{"formula": "rhodium silicide", "sg": "Pnma", "case": "beryllium hopping between interstitial positions, axes b < a < c", "xc": "RPBE on r2SCAN geometries", "remark": "not checked against measurements", "Em in the (100) plane [eV]": 1.57, "migration barrier in all three dimensions [eV]": 1.73, "transition-state solution energy of Be, highest saddle, vs. elemental bulk Be [eV]": 1.82}
{"formula": "tungsten disilicide", "sg": "I4/mmm", "case": "tin hopping between interstitial positions", "xc": "RPBE on r2SCAN geometries", "remark": "not checked against measurements", "Em in the (001) plane [eV]": 2.63, "upper bound on the barrier to 3D long-range migration, Em [eV]": 3.83}
{"formula": "Mo2C", "sg": "Pbcn", "case": "Re migration by the interstitial mechanism, axes a < c < b", "xc": "PBEsol on r2SCAN geometries", "remark": "not checked against measurements", "Em along [001] [eV]": 0.72, "migration barrier in all three dimensions [eV]": 1.01, "transition-state solution energy of Re, highest saddle, vs. elemental bulk Re [eV]": 6.86, "true interstitial energy above the ground-state configuration on a host lattice site [eV]": 0.15, "migration barrier for purely interstitial diffusion, without occupying a host lattice site [eV]": 0.57}
{"formula": "diffusion of the interstitial Al along the Σ5 (210)[001] symmetric tilt grain boundary in rock-salt TiN", "xc": "RPBE", "remark": "not checked against measurements; a path might leave an antisite behind", "activation energy for migration along [1-20] [eV]": 3.67, "lowest-direction migration energy relative to bulk [eV]": -1.33, "migration barrier in the easiest direction minus the bulk's, plus the segregation energy [eV]": -8.02}
{"formula": "trinickel silicide", "sg": "Pm-3m", "case": "germanium diffusion by exchange with a vacancy, starting from Ge on Ni's site and a vacancy of Ni, whose lowest pair has Ge moved to Si's site", "xc": "RPBE on r2SCAN geometries", "remark": "not checked against measurements; an upper bound; activation energies built on it missed their lab check", "migration barrier in all three dimensions [eV]": 0.96, "energy of the highest solute–vacancy exchange transition state above the lowest-energy solute–vacancy pair [eV]": 0.79}
{"formula": "diniobium nitride", "sg": "P-31m", "case": "indium hopping between interstitial positions", "xc": "RPBE on r2SCAN geometries", "remark": "not checked against measurements; a lower, disordered structure isn't counted", "Em in the (001) plane [eV]": 0.63, "migration barrier in all three dimensions [eV]": 1.79, "transition-state solution energy of In, highest saddle, vs. elemental bulk In [eV]": 9.21, "true interstitial energy above the ground-state configuration on a host lattice site [eV]": 0.08, "migration barrier for purely interstitial diffusion, without occupying a host lattice site [eV]": 0.55}
{"formula": "sinoite (disilicon dinitride oxide)", "case": "iron hopping between interstitial positions, path: the lowest for long-range travel along one line, charge +2", "xc": "DFT (PBEsol)", "remark": "not checked against measurements", "migration energy [eV]": 0.64, "migration volume (positive if pressure raises the barrier) [Å³]": 11.2}
{"formula": "Ta2N", "sg": "P-31m", "case": "Fe migration by the interstitial mechanism", "xc": "r2SCAN meta-GGA", "remark": "not checked against measurements", "Em in the (001) plane [eV]": 1.45, "upper bound on the barrier to 3D long-range migration, Em [eV]": 2.03, "transition-state solution energy of Fe, highest saddle, vs. elemental bulk Fe [eV]": 6.31}